[r²SCAN] V6GeSi (space group Pm-3): enthalpy of formation = -0.4 eV/atom